Simulation summary

| compound | space group | case | method | remark | result |
|---|---|---|---|---|---|
| tetragonal N5Ta4 | I4/m, tetragonal | O at a vacancy trap on the N sublattice, energetically preferred site on the N sublattice | r2SCAN | not checked against measurements | log10 of the vacancy concentration per host atom required to trap 50% of the O at 100 °C -65.5; log10 of the vacancy concentration per host atom required to trap 50% of the O at 400 °C -36.4; log10 of the vacancy concentration per host atom required to trap 50% of the O at 800 °C -23.0 |
| monoclinic hafnium oxide | - | complex formed by substitutional La on the Hf site and substitutional C on the O site, charge +2, spin 1/2, on the O site with 3 Hf at a mean 2.08 Å, about C1 symmetry, nucleus: O with 3 Hf at 2.05 to 2.21 Å and 1 La at 2.44 Å, 2.94 Å from the atom with the most spin | PBEsol on HSE06 geometries | - | ¹⁷O isotropic hyperfine coupling constant -6.28 MHz; uniaxial hyperfine constant b of the oxygen-17 nucleus (A∥ = a + 2b) -3.34 MHz; e²qQ/h for ¹⁷O 0.64 MHz; net spin within the atom's Voronoi cell 0.030 electrons |
| breakdown of CHNH2 already adsorbed on Al/Ru-terminated RuAl(110) into NH2* and CH* | - | - | RPBE//rev-vdW-DF2 | not checked against measurements | energy change of the surface reaction, each species adsorbed on its own -0.64 eV |
| step HfBr* + H* ⟶ HBr* + Hf* on the mixed Hf/N-terminated HfN(100) slab | - | - | harmonic transition-state theory on RPBE//rev-vdW-DF2 | freeing the products takes more than this barrier; probably too high; only an estimate, as no saddle converged; a reactant or product has no intact minimum | log₁₀(k_1/s⁻¹), forward step, per site with θ = 1 for each adsorbed reactant, T = 200 °C -19.0; log₁₀(k_1/s⁻¹), forward step, per site with θ = 1 for each adsorbed reactant, T = 300 °C -13.1; log₁₀(k_1/s⁻¹), forward step, per site with θ = 1 for each adsorbed reactant, T = 400 °C -9.0 |
| pristine rhodium (111) substrate | - | N atom (bonded to H and 2 C, and to Rh of the surface) of intact adsorbed HNEt2, adsorbed at an areal density of 1.01/nm² | r2SCAN on r2SCAN+rVV10 geometries | - | ground-state q_Bader(N) -1.09 e; Bader charge of N with the core hole (hole charge included) -1.18 e; change in adsorbate Bader electron population from the ground state to the core-hole state (overestimates electron transfer) 0.48 |
| reaction AlH(iPr-amd)* → Al(iPr-amd)* + H* on Al/Cu-terminated θ-CuAl2(101) | - | iPr-amd: N,N'-diisopropylacetamidinate | rev-vdW-DF2 | - | length of the breaking Al-H bond in the transition state 2.57 Å; magnitude of the imaginary frequency at the transition state in the rigid-slab approximation 165 cm^-1; net adsorbate charge at the transition state from Bader analysis 0.30 e; zero-point energy correction to the forward activation energy -0.03 eV |
| surface step CH2CH* → CH2* + CH* on Al-terminated ZrAl3(110) with the D0₂₃ structure | - | - | harmonic transition-state theory on optB88-vdW//rev-vdW-DF2 | the same calculation in rev-vdW-DF2 missed its lab check on barriers | log10(k_f/s⁻¹) at 200 °C 1.3; log10(k_f/s⁻¹) at 300 °C 3.3; log10(k_f/s⁻¹) at 400 °C 4.7; log10 of the site-normalized backward rate constant in s⁻¹ at unit coverages, 300 °C -2.2 |
| β-Si3N4(10-10) with NH2 and NH coverages of 4.5 and 4.5 nm⁻² | - | etch step (*N)3Si(NH2) + HF(g) + HF(g) → (*N)3SiF + HF(g) + NH3(g) (HF replacing NH2, with a second HF as the proton's relay), 1.32 nm² supercell | HSE06-D3(BJ)//r2SCAN+rVV10 with a CCSD(T) cluster correction | r2SCAN+rVV10 missed its lab check on barriers; a higher saddle may lie on the way; the saddle covers only a later part of the step; the saddle covers only part of the step | forward barrier from the adsorbed state 1.10 eV; transition-state energy relative to the separated reactants -0.51 eV; ΔE‡_rev (adsorbed products → TS) 1.27 eV |
| gallium nitride | - | complex formed by substitutional Cd on the Ga site and substitutional B on the Ga site, charge 0, spin 1/2, about C1 symmetry, nucleus: Ga with 4 N at 1.93 to 2.03 Å, 2.03 Å from the atom with the most spin | PBEsol on HSE06 geometries | the isotropic part lacks core polarization | isotropic hf interaction constant a of ⁶⁹Ga -56.3 MHz; dipolar hyperfine coupling T(⁶⁹Ga) (A∥ = A_iso + 2T) 1.94 MHz |
| α-cristobalite SiO2(101) with a single-silanol density of 4.9 nm⁻² | - | band of the O-H stretch of hydrogen-bonded OH bonded to Si (the highest in wavenumber of 3 such; one mode per cell) at the reacting site after the step O-SiMe3* + Sn(NMe2)4 → O-Sn(NMe2)3* + SiMe3(NMe2) (earlier: SiMe3(NMe2) binds at O-H and loses NMe2 as HNMe2), 1.6 nm² supercell | r2SCAN+rVV10 | not checked against measurements; the product may have lower forms | IR intensity per cell from the dynamic dipole normal to the surface 16 km/mol |
| orthorhombic molybdenum mononitride | Pnma, orthorhombic | Cd diffusion via vacancies, on the Mo site, paired with a V_Mo, axes b < c < a | r2SCAN | not checked against measurements; the perfect host can distort, which makes this less sure; a structure wasn't relaxed in its final electronic state; activation energies built on it missed their lab check | migration barrier E_m (∥ [010]) 3.15 eV; upper bound on E_m for in-plane migration in (100) 3.44 eV; E_m (3D), upper bound 3.68 eV; peak energy of the highest impurity–vacancy exchange step, measured from the most strongly bound impurity–vacancy pair 0.33 eV |
| Se-doped 3C-SiC (F-43m) with 3.12% of the C sites substituted (1.5×10²¹ cm⁻³) | - | periodic charge-neutral doping, pristine r2SCAN lattice constants, SOC not included | TASK on r2SCAN geometries | the same calculation in HSE06 missed its lab check | computed band gap change of the undoped host at the same electron concentration in a jellium background -0.087 eV; m*_opt (undoped host + jellium, same electron concentration) 0.382 m_0; unscreened ħω_p (undoped host, same electron count, jellium background) 3.30 eV |
| gaseous Cr(C2HF2N)(CO)5 (C2HF2N has SMILES [C-]#[N+]C(F)F) | - | from the crystal with space group P-1, 2 formula units per primitive cell | rev-vdW-DF2 | - | molecular dipole moment 2.01 D; average Cr–C bond length 1.897 Å |
| ZnEt2 adsorbed on bare Nb(110) | - | coverage 0.81 per nm², reacted: split into ZnC2H5 (on Nb) and C2H5 (on Nb), 1 Zn-C bond opened | rev-vdW-DF2 | the same calculation in r2SCAN+rVV10 missed its lab check; other products may be lower | energy change on reactive adsorption of the gas-phase molecule (negative if exothermic) -2.47 eV |
| the reactant complex of the gas-phase abstraction Cu(P(CH3)3)Cp + Cl → Cu(P(CH2)(CH3)2)Cp + HCl | - | doublet | r2SCAN-D4//ωB97X-D3(BJ) | not checked against measurements | H(298 K) − ΣH(free reactants, 298 K) -248.3 kJ/mol |
| F penetration TS at CoSi2(110) (Co/Si-terminated) | - | F coverage 1.2 × 10¹⁴ cm⁻², lowest-energy adsorption site ↔ lowest-energy subsurface site no deeper than 2.15 Å | rev-vdW-DF2 | - | largest shift in a host atom's position 0.84 Å; host-lattice strain energy 2.79 eV |